Calculated properties

When an O atom (bonded to 1 In and 3 Zn; 3.45 Å from the defect) at an O vacancy (charge 0; the missing O was bonded to 2 In, 1 Ga and 1 Zn; nearest metals Ga at 1.6 Å, In at 1.8 Å, Zn at 2.3 Å, In at 2.7 Å and In at 3.5 Å) in amorphous oxide with a metal composition of In:Ga:Zn = 5:1:6 is calculated with DFT-r2SCAN (remark: such values missed their lab check; a learned potential made the glass), the oxygen-17 quadrupolar coupling C_Q is -1.10 MHz and the η (EFG) is 0.78. We ran LAK on r2SCAN geometries on an O atom (bonded to 1 In and 2 Ga; 2.23 Å from the defect) at an O vacancy holding two H (charge +2; as one H on metal and a hydroxyl; the missing O was bonded to 4 In; nearest metals In at 2.0 Å, In at 2.2 Å, In at 2.3 Å, In at 2.5 Å and Ga at 3.5 Å) in amorphous oxide with a metal composition of In:Ga:Zn = 3:1:2 (remark: such values missed their lab check; a learned potential made the glass; includes a lasting rearrangement of the glass) and found that its oxygen-17 quadrupolar coupling C_Q is 3.45 MHz. We ran HSE06 on r2SCAN geometries on an O atom (neighbours Ga at 1.83 Å (which has 4 O), Ga at 1.85 Å (4 O), In at 2.30 Å (3 O); 2.96 Å from the defect) at an O vacancy holding one H (charge -1; as H on metal; the missing O was bonded to 2 In and 1 Zn; nearest metals In at 1.9 Å, In at 2.0 Å, In at 2.6 Å, Ga at 3.2 Å and Ga at 3.3 Å) in amorphous InGaZnO4 quenched at 270 K/ps (remark: such values missed their lab check; a learned potential made the glass; metals trap two of the electrons, and in HSE06 such forms are almost never as stable as charge +1; includes a lasting rearrangement of the glass) and found that its oxygen-17 quadrupolar coupling C_Q is 5.73 MHz and its η (EFG) is 0.67. We ran r2SCAN with semicore states on an O atom (bonded to 4 In at 2.08 to 2.65 Å) in amorphous indium gallium oxide with an atomic In:Ga ratio of 3:1 (pristine, quenched model 1) (remark: such values missed their lab check; a learned potential made the glass) and found that its oxygen-17 quadrupolar coupling C_Q is 2.86 MHz. When an O atom (bonded to 3 In; to 3 In and 1 Zn without the defect; 2.67 Å from the defect) at an O vacancy holding one H (charge -1; as H on metal; the missing O was bonded to 1 In, 1 Ga and 2 Zn; nearest metals Ga at 1.7 Å, Zn at 2.1 Å, In at 2.5 Å, Zn at 2.9 Å and Zn at 3.5 Å) in amorphous oxide with a metal composition of In:Ga:Zn = 4:2:3 is calculated with DFT-r2SCAN (remark: such values missed their lab check; a learned potential made the glass; it may ionize in a larger cell; metals trap two of the electrons, and in HSE06 such forms are almost never as stable as charge +1), the oxygen-17 quadrupolar coupling C_Q is 4.71 MHz and the η (EFG) is 0.58. We ran LAK on r2SCAN geometries on an O atom (bonded to 2 Ga and 1 Zn; 3.40 Å from the defect) at an O vacancy (charge 0; the missing O was bonded to 3 Ga; nearest metals Ga at 1.4 Å, Ga at 1.7 Å, Ga at 2.1 Å, Ga at 3.5 Å and Ga at 3.5 Å) in amorphous In-Ga-Zn oxide (In:Ga:Zn = 1:3:2) (remark: such values missed their lab check; a learned potential made the glass) and found that its oxygen-17 quadrupolar coupling C_Q is 5.08 MHz. We ran r2SCAN with semicore states on an O atom (bonded to 2 In and 2 Zn at 1.96 to 2.51 Å) in amorphous oxide with a metal composition of In:Ga:Zn = 2:1:3 (pristine, quenched model 2) (remark: such values missed their lab check; a learned potential made the glass; the sign means little, as η is near 1) and found that its oxygen-17 quadrupolar coupling C_Q is 3.10 MHz. We ran HSE06 on r2SCAN geometries on an O atom (bonded to 2 In and 2 Zn; 2.88 Å from the defect) at an O vacancy holding two H (charge +2; as one H on metal and a hydroxyl; the missing O was bonded to 2 In and 1 Zn; nearest metals Zn at 1.9 Å, In at 2.0 Å, In at 2.3 Å, In at 3.2 Å and In at 3.4 Å) in amorphous indium zinc oxide with an atomic In:Zn ratio of 1:1 (remark: such values missed their lab check; a learned potential made the glass) and found that its oxygen-17 quadrupolar coupling C_Q is 2.33 MHz. We ran DFT-r2SCAN on an O atom (bonded to 1 Ga and 2 Zn; 2.07 Å from the defect) at interstitial H (charge +1; as a hydroxyl; nearest metals Zn at 2.3 Å, Zn at 2.5 Å, Zn at 2.5 Å, In at 2.6 Å and Ga at 2.7 Å) in amorphous In-Ga-Zn oxide (In:Ga:Zn = 1:1:4) (remark: such values missed their lab check; a learned potential made the glass) and found that its oxygen-17 quadrupolar coupling C_Q is 5.03 MHz and its η (EFG) is 0.61. When an O atom (bonded to 4 In; 3.17 Å from the defect) at an O vacancy (charge +2; the missing O was bonded to 2 In, 1 Ga and 1 Zn; nearest metals Zn at 2.1 Å, In at 2.5 Å, In at 2.5 Å, Ga at 2.7 Å and In at 3.5 Å) in amorphous oxide with a metal composition of In:Ga:Zn = 3:1:1 is calculated with HSE06 on r2SCAN geometries (remark: such values missed their lab check; a learned potential made the glass; includes a lasting rearrangement of the glass), the oxygen-17 quadrupolar coupling C_Q is -2.30 MHz. When an O atom (bonded to 1 In and 3 Zn; 2.95 Å from the defect) at interstitial H (charge +1; as a hydroxyl; nearest metals Zn at 2.6 Å, In at 2.8 Å, Zn at 2.8 Å, In at 2.9 Å and Ga at 3.0 Å) in amorphous oxide with a metal composition of In:Ga:Zn = 5:1:3 is calculated with HSE06 on r2SCAN geometries (remark: such values missed their lab check; a learned potential made the glass; includes a lasting rearrangement of the glass), the oxygen-17 quadrupolar coupling C_Q is 1.89 MHz. When an O atom (bonded to 3 In and 1 Ga at 1.93 to 2.35 Å) in amorphous In-Ga-Zn oxide (In:Ga:Zn = 2:2:1) (defect-free, quenched sample 8) is calculated with HSE06 on r2SCAN geometries (remark: such values missed their lab check; a learned potential made the glass), the oxygen-17 quadrupolar coupling C_Q is 2.92 MHz. We ran DFT-r2SCAN on an O atom (bonded to 2 In and 1 Ga; 2.73 Å from the defect) at an O vacancy (charge 0; the missing O was bonded to 2 In and 1 Ga; nearest metals Ga at 1.6 Å, In at 1.9 Å, In at 2.4 Å, Ga at 3.0 Å and Ga at 3.4 Å) in amorphous indium gallium oxide with an atomic In:Ga ratio of 1:2 (remark: such values missed their lab check; a learned potential made the glass) and found that its oxygen-17 quadrupolar coupling C_Q is 6.42 MHz and its η (EFG) is 0.12. We ran LAK on r2SCAN geometries on an O atom (bonded to 2 In and 1 Zn at 1.95 to 2.14 Å) in amorphous oxide with a metal composition of In:Ga:Zn = 1:1:2 (pristine, quenched model 3) (remark: such values missed their lab check; a learned potential made the glass) and found that its oxygen-17 quadrupolar coupling C_Q is 3.72 MHz. We ran DFT-r2SCAN on an O atom (bonded to 1 In and 2 Ga; 2.59 Å from the defect) at interstitial H (charge +1; as a hydroxyl; nearest metals In at 2.7 Å, In at 2.7 Å, In at 2.8 Å, In at 3.2 Å and Ga at 3.4 Å) in amorphous In-Ga-Zn oxide (In:Ga:Zn = 2:1:1) (remark: such values missed their lab check; a learned potential made the glass) and found that its oxygen-17 quadrupolar coupling C_Q is 5.13 MHz and its η (EFG) is 0.19. When an O atom (bonded to 1 In and 2 Ga; 2.90 Å from the defect) at an O vacancy (charge 0; the missing O was bonded to 1 In and 2 Ga; nearest metals Ga at 1.5 Å, Ga at 1.6 Å, In at 2.3 Å, In at 3.5 Å and Ga at 3.6 Å) in amorphous indium gallium oxide with an atomic In:Ga ratio of 1:1 is calculated with LAK on r2SCAN geometries (remark: such values missed their lab check; a learned potential made the glass; includes a lasting rearrangement of the glass), the oxygen-17 quadrupolar coupling C_Q is 4.45 MHz. We ran DFT-r2SCAN on an O atom (bonded to 2 In and 2 Zn at 1.91 to 2.17 Å) in amorphous indium zinc oxide with an atomic In:Zn ratio of 2:1 (pristine, quenched model 1) (remark: such values missed their lab check; a learned potential made the glass) and found that its oxygen-17 quadrupolar coupling C_Q is -1.49 MHz and its η (EFG) is 0.61.